Q: What does PBEsol on r2SCAN geometries give for Fe diffusing by the vacancy mechanism in hexagonal Ta₂AlC in P6₃/mmc (substituting for Al, as a complex with a vacant Al site) (remark: the same calculation in r2SCAN missed its lab check; diffusion in real samples may be far faster)?
A: The activation energy for diffusion including the vacancy formation energy relative to bulk aluminum is 3.92 eV.

Task: estimate the optB86b-vdW on r2SCAN geometries result for Ga diffusing by the vacancy mechanism in hexagonal Hf in P6₃/mmc (substituting for Hf, as a complex with a vacant Hf site) (remark: the same calculation in r2SCAN missed its lab check on differences between solutes).
Answer: Q with thermal equilibrium vacancies 3.09 eV and extrinsic diffusion activation energy (fixed vacancy concentration) 0.76 eV

Q: What does r2SCAN give for Bi diffusing by the vacancy mechanism in hexagonal MoC in P6̄m2 (substitutional on the Mo site, paired with a Mo vacancy, chemical potentials limited by the elemental phases or spontaneous vacancy formation, competing compounds neglected) (remark: this method missed its lab check; diffusion in real samples may be far faster)?
A: The activation energy of diffusion with equilibrium vacancies, Mo-rich is 8.23 eV and the activation energy of diffusion with equilibrium vacancies, C-rich is 7.80 eV.

Task: estimate the r2SCAN result for In diffusing by the vacancy mechanism in hexagonal MoP in P6̄m2 (substitutional on the P site, paired with a P vacancy, chemical potentials limited by the elemental phases or spontaneous vacancy formation, competing compounds neglected) (remark: this method missed its lab check; diffusion in real samples may be far faster).
Answer: activation energy of diffusion with equilibrium vacancies, Mo-rich 3.65 eV and activation energy of diffusion with equilibrium vacancies, P-rich 5.06 eV

Task: estimate the PBEsol on r2SCAN geometries result for La migration by the vacancy mechanism in HfC in Fm-3m (on Hf's site, paired with a vacancy of Hf, rich limits set by the pure elements or spontaneous vacancies, ignoring other compounds) (remark: the same calculation in r2SCAN missed its lab check; an upper bound; a lower path may be missing; diffusion in real samples may be far faster).
Answer: activation energy of diffusion with equilibrium vacancies, Hf-rich 10.36 eV and activation energy of diffusion with equilibrium vacancies, C-rich 9.14 eV

Q: What does PBEsol on r2SCAN geometries give for Au diffusing by the vacancy mechanism in hexagonal TaN in P6̄m2 (substitutional on the N site, paired with a N vacancy, chemical potentials limited by the elemental phases or spontaneous vacancy formation, competing compounds neglected) (remark: the same calculation in r2SCAN missed its lab check; may not be converged with the cell's size; diffusion in real samples may be far faster)?
A: The activation energy of diffusion with equilibrium vacancies, Ta-rich is 5.25 eV and the activation energy of diffusion with equilibrium vacancies, N-rich is 7.92 eV.

Task: estimate the r2SCAN result for Cr migration by the vacancy mechanism in RuSi in Pm-3m (on Si's site, paired with a vacancy of Si, rich limits set by the pure elements or spontaneous vacancies, ignoring other compounds) (remark: this method missed its lab check; diffusion in real samples may be far faster).
Answer: activation energy of diffusion with equilibrium vacancies, Ru-rich 4.01 eV and activation energy of diffusion with equilibrium vacancies, Si-rich 4.28 eV

Q: What does optB86b-vdW on r2SCAN geometries give for Mn diffusing by the vacancy mechanism in orthorhombic IrSi in Pnma (substitutional on the Ir site, paired with an Ir vacancy, b < a < c setting, chemical potentials limited by the elemental phases or spontaneous vacancy formation, competing compounds neglected) (remark: the same calculation in r2SCAN missed its lab check; diffusion in real samples may be far faster)?
A: The activation energy of diffusion with equilibrium vacancies, Ir-rich is 4.23 eV and the activation energy of diffusion with equilibrium vacancies, Si-rich is 2.93 eV.

Task: estimate the RPBE on r2SCAN geometries result for Pt diffusing by the vacancy mechanism in tetragonal TiTaN₂ in I4₁/amd (atomically ordered alloy, impurity substituting for nitrogen and paired with a vacant nitrogen site) (remark: the same calculation in r2SCAN missed its lab check; diffusion in real samples may be far faster).
Answer: Q with thermal equilibrium vacancies (relative to N₂) 3.63 eV

Task: estimate the RPBE on r2SCAN geometries result for Rh diffusing by the vacancy mechanism in hexagonal TiB₂ in P6/mmm (substitutional on the Ti site, paired with a Ti vacancy, chemical potentials limited by the elemental phases or spontaneous vacancy formation, competing compounds neglected) (remark: the same calculation in r2SCAN missed its lab check; may not be converged with the cell's size; diffusion in real samples may be far faster).
Answer: activation energy of diffusion with equilibrium vacancies, Ti-rich 9.51 eV and activation energy of diffusion with equilibrium vacancies, B-rich 6.40 eV

Q: What does PBEsol on r2SCAN geometries give for K diffusing by the vacancy mechanism in orthorhombic RhSi in Pnma (substitutional on the Si site, paired with a Si vacancy, b < a < c setting, chemical potentials limited by the elemental phases or spontaneous vacancy formation, competing compounds neglected) (remark: the same calculation in r2SCAN missed its lab check; diffusion in real samples may be far faster)?
A: The activation energy of diffusion with equilibrium vacancies, Rh-rich is 2.24 eV and the activation energy of diffusion with equilibrium vacancies, Si-rich is 4.01 eV.

Q: What does r2SCAN give for Ca diffusing by the vacancy mechanism in cubic W in Pm3̄n (substituting for W, as a complex with a vacant W site) (remark: this method missed its lab check on differences between solutes)?
A: The Q with thermal equilibrium vacancies is 5.93 eV and the extrinsic diffusion activation energy (fixed vacancy concentration) is 2.16 eV.

Task: estimate the RPBE on r2SCAN geometries result for Fe diffusing by the vacancy mechanism in trigonal Ta₂C in P3̄m1 (substitutional on the Ta site, paired with a Ta vacancy, chemical potentials limited by the elemental phases or spontaneous vacancy formation, competing compounds neglected) (remark: the same calculation in r2SCAN missed its lab check; diffusion in real samples may be far faster).
Answer: activation energy of diffusion with equilibrium vacancies, Ta-rich 7.48 eV and activation energy of diffusion with equilibrium vacancies, C-rich 6.49 eV

Task: estimate the PBEsol on r2SCAN geometries result for Ca diffusing by the vacancy mechanism in orthorhombic Ni₂Si in Pnma (substitutional on the Ni site, paired with a Ni vacancy, b < a < c setting, chemical potentials limited by the elemental phases or spontaneous vacancy formation, competing compounds neglected) (remark: the same calculation in r2SCAN missed its lab check; an upper bound; diffusion in real samples may be far faster).
Answer: activation energy of diffusion with equilibrium vacancies, Ni-rich 2.50 eV and activation energy of diffusion with equilibrium vacancies, Si-rich 1.56 eV

Task: estimate the PBEsol on r2SCAN geometries result for Hf diffusing by the vacancy mechanism in cubic Ta in Im3̄m (substituting for Ta, as a complex with a vacant Ta site) (remark: the same calculation in r2SCAN missed its lab check on differences between solutes).
Answer: Q with thermal equilibrium vacancies 3.69 eV and extrinsic diffusion activation energy (fixed vacancy concentration) 0.41 eV

Task: estimate the RPBE on r2SCAN geometries result for Ge migration by the vacancy mechanism in Zr in P63/mmc (on Zr's site, paired with a vacancy of Zr) (remark: the same calculation in r2SCAN missed its lab check on differences between solutes).
Answer: Q with thermal equilibrium vacancies 2.83 eV and extrinsic diffusion activation energy (fixed vacancy concentration) 0.78 eV